{"formula": "Ge7Si", "sg": "P-43m", "xc": "r2SCAN", "shear modulus (Hill average) [GPa]": 57.33, "Young's modulus (Hill average) [GPa]": 136.9, "energy of mixing from Si and Ge in the Fd-3m structure [meV/atom]": 5.237, "Poisson's ratio (Hill average)": 0.194, "Vickers hardness (empirical estimate) [GPa]": 8.657, "longitudinal speed of sound in a polycrystal [km/s]": 5.515}
{"formula": "S4Se3Sn3TeTi", "sg": "Cm", "xc": "PET-OMAD-S (machine-learned potential)", "shear modulus (Hill average) [GPa]": 20.18, "Young's modulus (Hill average) [GPa]": 51.18, "highest zone-centre vibration of the computed cell [cm⁻¹]": 315.6, "energy of mixing from TiSn3S4Te4 and TiSn3S4Se4 in the C2/m structure [meV/atom]": -0.395, "Poisson's ratio (Hill average)": 0.268, "longitudinal speed of sound in a polycrystal [km/s]": 3.539}
{"formula": "GePd2Si", "sg": "P2_1/m", "xc": "MACE-MPA-0 (machine-learned potential)", "shear modulus (Hill average) [GPa]": 49.85, "Young's modulus (Hill average) [GPa]": 132.1, "Poisson's ratio (Hill average)": 0.324, "longitudinal speed of sound in a polycrystal [km/s]": 4.784, "transverse speed of sound in a polycrystal [km/s]": 2.439, "elastic Debye temperature [K]": 326.1}
{"formula": "intermetallic Hf2CoAuSn2", "sg": "R3m", "xc": "MACE-MPA-0 (machine-learned potential)", "shear modulus (Hill average) [GPa]": 53.00, "Young's modulus (Hill average) [GPa]": 139.7, "elastic constant C11 [GPa]": 196.2, "elastic constant C12 [GPa]": 102.5, "elastic constant C13 [GPa]": 89.23, "elastic constant C33 [GPa]": 198.8}
{"formula": "Cd8Zn4Se5S3Te4", "sg": "P1", "xc": "Stillinger-Weber (force field)", "shear modulus (Hill average) [GPa]": 29.07, "Young's modulus (Hill average) [GPa]": 74.60, "highest zone-centre vibration of the computed cell [cm⁻¹]": 401.3, "energy of mixing from Cd2ZnSe2Te and Cd2ZnS2Te in the Cm structure [meV/atom]": 0.844}
{"formula": "Ge3Si2Sn", "sg": "Imm2", "xc": "SevenNet-0 (machine-learned potential)", "shear modulus (Hill average) [GPa]": 18.80, "Young's modulus (Hill average) [GPa]": 50.74, "Poisson's ratio (Hill average)": 0.350, "Vickers hardness (empirical estimate) [GPa]": 2.839, "longitudinal speed of sound in a polycrystal [km/s]": 4.244, "transverse speed of sound in a polycrystal [km/s]": 2.040}
{"formula": "Al2AsInP2", "sg": "Cm", "xc": "MACE-MPA-0 (machine-learned potential)", "shear modulus (Hill average) [GPa]": 35.77, "Young's modulus (Hill average) [GPa]": 93.70, "highest zone-centre vibration of the computed cell [cm⁻¹]": 410.5, "energy of mixing from In3P2As and Al3P2As in the Cm structure [meV/atom]": 19.91}
{"formula": "Ga4SbAs3", "sg": "P-43m", "xc": "GFN1-xTB (tight binding)", "shear modulus (Hill average) [GPa]": 25.19, "Young's modulus (Hill average) [GPa]": 65.87, "elastic constant C11 [GPa]": 81.37, "elastic constant C12 [GPa]": 44.79, "elastic constant C44 [GPa]": 31.22, "Poisson's ratio (Hill average)": 0.307}
{"formula": "Cu2WS2Se2", "sg": "P2", "xc": "PET-OMat-S+D3(BJ) (machine-learned potential)", "shear modulus (Hill average) [GPa]": 20.72, "Young's modulus (Hill average) [GPa]": 51.74}
{"formula": "Ta7NbC2N2", "sg": "Pm", "xc": "PET-OMat-S (machine-learned potential)", "shear modulus (Hill average) [GPa]": 104.6, "Young's modulus (Hill average) [GPa]": 274.4, "highest zone-centre vibration of the computed cell [cm⁻¹]": 656.7, "energy of mixing from Nb4CN and Ta4CN in the P21/m structure [meV/atom]": -6.735, "Poisson's ratio (Hill average)": 0.312, "longitudinal speed of sound in a polycrystal [km/s]": 5.194}
{"formula": "Ge2N4Sn", "sg": "P2_1/m", "xc": "r2SCAN", "shear modulus (Hill average) [GPa]": 60.71, "Young's modulus (Hill average) [GPa]": 162.9, "highest zone-centre vibration of the computed cell [cm⁻¹]": 905.5, "energy of mixing from Sn3N4 and Ge3N4 in the P63/m structure [meV/atom]": 38.39, "Poisson's ratio (Hill average)": 0.341, "Vickers hardness (empirical estimate) [GPa]": 9.168}
{"formula": "H6Na2O10SSe", "sg": "P1", "xc": "PBEsol", "shear modulus (Hill average) [GPa]": 12.05, "Young's modulus (Hill average) [GPa]": 31.17, "highest zone-centre vibration of the computed cell [cm⁻¹]": 3406, "energy of mixing from NaH3SO5 and NaH3SeO5 in the Cc structure [meV/atom]": 0.498, "Poisson's ratio (Hill average)": 0.293, "longitudinal speed of sound in a polycrystal [km/s]": 4.147}
{"formula": "Zn3CdSe2S2", "sg": "Pm", "xc": "Stillinger-Weber (force field)", "shear modulus (Hill average) [GPa]": 33.02, "Young's modulus (Hill average) [GPa]": 85.80, "highest zone-centre vibration of the computed cell [cm⁻¹]": 442.9, "energy of mixing from Zn2SeS and Cd2SeS in the Pmn21 structure [meV/atom]": 12.47}
{"formula": "SSb2Te2", "sg": "C2/m", "xc": "PET-MAD-S 1.6+D3(BJ) (machine-learned potential)", "shear modulus (Hill average) [GPa]": 17.29, "Young's modulus (Hill average) [GPa]": 43.27}
{"formula": "Pb4SSeTe2", "sg": "Pmmm", "xc": "r2SCAN", "shear modulus (Hill average) [GPa]": 27.60, "Young's modulus (Hill average) [GPa]": 69.24, "Poisson's ratio (Hill average)": 0.255, "longitudinal speed of sound in a polycrystal [km/s]": 3.273, "transverse speed of sound in a polycrystal [km/s]": 1.878, "elastic Debye temperature [K]": 196.2}
{"formula": "AsCrP", "sg": "C2/m", "xc": "SevenNet-0 (machine-learned potential)", "remark": "doubtful: it relaxed to a cell whose proportions differ from the given one's by over 8%", "shear modulus (Hill average) [GPa]": 41.18, "Young's modulus (Hill average) [GPa]": 111.3, "Poisson's ratio (Hill average)": 0.351, "longitudinal speed of sound in a polycrystal [km/s]": 5.424, "transverse speed of sound in a polycrystal [km/s]": 2.597, "elastic Debye temperature [K]": 358.1}
{"formula": "BaBi4Hf2Pt4Sr", "sg": "R3m", "xc": "PET-MAD-S 1.6 (machine-learned potential)", "shear modulus (Hill average) [GPa]": 29.96, "Young's modulus (Hill average) [GPa]": 78.03, "elastic constant C11 [GPa]": 125.3, "elastic constant C12 [GPa]": 57.81, "elastic constant C13 [GPa]": 40.59, "elastic constant C33 [GPa]": 82.47}
{"formula": "intermetallic W14TaMo", "sg": "I-42m", "xc": "GFN1-xTB (tight binding)", "shear modulus (Hill average) [GPa]": 77.05, "Young's modulus (Hill average) [GPa]": 211.4, "highest zone-centre vibration of the computed cell [cm⁻¹]": 405.9, "energy of mixing from W7Mo and W7Ta in the P-4m2 structure [meV/atom]": -51.52, "Poisson's ratio (Hill average)": 0.372}
{"formula": "Ti2CoNiSi2", "sg": "Pmn21", "xc": "PET-OMat-S (machine-learned potential)", "shear modulus (Hill average) [GPa]": 91.81, "Young's modulus (Hill average) [GPa]": 233.3}
{"formula": "potassium bismuth oxide (KBiO3)", "sg": "R-3", "xc": "PBEsol+D3", "shear modulus (Hill average) [GPa]": 23.79, "Young's modulus (Hill average) [GPa]": 62.80, "elastic constant C11 [GPa]": 120.5, "elastic constant C12 [GPa]": 68.50, "elastic constant C13 [GPa]": 27.71, "elastic constant C33 [GPa]": 71.16}
{"formula": "indium gallium phosphide (InGaP2)", "sg": "Cm", "xc": "PET-MAD-S 1.6 (machine-learned potential)", "shear modulus (Hill average) [GPa]": 39.82, "Young's modulus (Hill average) [GPa]": 100.7, "Poisson's ratio (Hill average)": 0.264, "Vickers hardness (empirical estimate) [GPa]": 6.013, "longitudinal speed of sound in a polycrystal [km/s]": 5.264, "transverse speed of sound in a polycrystal [km/s]": 2.981}
{"formula": "CdI2-type Cl2Mg", "xc": "PBE+D3(BJ)", "shear modulus (Hill average) [GPa]": 12.72, "Young's modulus (Hill average) [GPa]": 31.96, "elastic constant C11 [GPa]": 72.89, "elastic constant C12 [GPa]": 18.47, "elastic constant C13 [GPa]": 6.77, "elastic constant C33 [GPa]": 22.26}
{"formula": "C3Ge5", "sg": "P-43m", "xc": "MACE-MPA-0 (machine-learned potential)", "shear modulus (Hill average) [GPa]": 60.10, "Young's modulus (Hill average) [GPa]": 162.0, "highest zone-centre vibration of the computed cell [cm⁻¹]": 538.0, "energy of mixing from C and Ge in the Fd-3m structure [meV/atom]": 505.0, "Poisson's ratio (Hill average)": 0.348, "Vickers hardness (empirical estimate) [GPa]": 9.075}
{"formula": "Cu2InGaO4", "sg": "P-3m1", "xc": "PBE", "shear modulus (Hill average) [GPa]": 41.63, "Young's modulus (Hill average) [GPa]": 112.9, "elastic constant C11 [GPa]": 171.6, "elastic constant C12 [GPa]": 78.19, "elastic constant C13 [GPa]": 94.98}
{"formula": "CSi7Ta8", "sg": "Fm-3m", "xc": "PET-OMat-S (machine-learned potential)", "shear modulus (Hill average) [GPa]": 49.11, "Young's modulus (Hill average) [GPa]": 134.2, "elastic constant C11 [GPa]": 312.2, "elastic constant C12 [GPa]": 94.21, "elastic constant C44 [GPa]": 26.89, "highest zone-centre vibration of the computed cell [cm⁻¹]": 564.7}
{"formula": "As3Ga4P", "sg": "P-43m", "xc": "PBE", "shear modulus (Hill average) [GPa]": 43.14, "Young's modulus (Hill average) [GPa]": 105.9, "highest zone-centre vibration of the computed cell [cm⁻¹]": 321.9, "energy of mixing from GaAs and GaP in the F-43m structure [meV/atom]": 6.840, "Poisson's ratio (Hill average)": 0.227, "Vickers hardness (empirical estimate) [GPa]": 6.515}
{"formula": "hafnium zirconium oxide (Hf3ZrO8)", "sg": "P1", "xc": "MACE-MPA-0 (machine-learned potential)", "shear modulus (Hill average) [GPa]": 88.56, "Young's modulus (Hill average) [GPa]": 231.7, "highest zone-centre vibration of the computed cell [cm⁻¹]": 711.5, "energy of mixing from HfO2 and ZrO2 in the P21/c structure [meV/atom]": 1.253, "Poisson's ratio (Hill average)": 0.308, "longitudinal speed of sound in a polycrystal [km/s]": 6.032}
{"formula": "Rb2SBr3I3", "sg": "R3m", "xc": "PET-MAD-S 1.6 (machine-learned potential)", "shear modulus (Hill average) [GPa]": 7.14, "Young's modulus (Hill average) [GPa]": 17.97, "elastic constant C11 [GPa]": 22.92, "elastic constant C12 [GPa]": 7.31, "elastic constant C13 [GPa]": 6.61, "elastic constant C33 [GPa]": 24.53}
{"formula": "intermetallic FeRu", "sg": "P4/mmm", "xc": "PET-OMat-S (machine-learned potential)", "shear modulus (Hill average) [GPa]": 131.5, "Young's modulus (Hill average) [GPa]": 287.7, "energy of mixing from Ru and Fe in the Fm-3m structure [meV/atom]": 51.89, "Poisson's ratio (Hill average)": 0.094, "longitudinal speed of sound in a polycrystal [km/s]": 5.247, "transverse speed of sound in a polycrystal [km/s]": 3.512}
{"formula": "Cd3Mg2S4Se2Zn", "sg": "P3m1", "xc": "SevenNet-0 (machine-learned potential)", "shear modulus (Hill average) [GPa]": 15.26, "Young's modulus (Hill average) [GPa]": 41.61, "elastic constant C11 [GPa]": 73.28, "elastic constant C12 [GPa]": 42.00, "elastic constant C13 [GPa]": 34.78, "elastic constant C33 [GPa]": 86.49}
{"formula": "AsBrCd2", "sg": "R3m", "xc": "PBE+D3(BJ)", "remark": "doubtful", "shear modulus (Hill average) [GPa]": 4.20, "Young's modulus (Hill average) [GPa]": 12.02, "elastic constant C11 [GPa]": 52.96, "elastic constant C12 [GPa]": 48.47, "elastic constant C13 [GPa]": 12.59, "elastic constant C33 [GPa]": 33.86}
{"formula": "tantalum niobium carbide (Ta2NbC3)", "sg": "I4/mmm", "xc": "SevenNet-0 (machine-learned potential)", "shear modulus (Hill average) [GPa]": 132.7, "Young's modulus (Hill average) [GPa]": 348.0, "elastic constant C11 [GPa]": 472.4, "elastic constant C12 [GPa]": 292.2, "elastic constant C13 [GPa]": 155.8, "elastic constant C33 [GPa]": 615.3}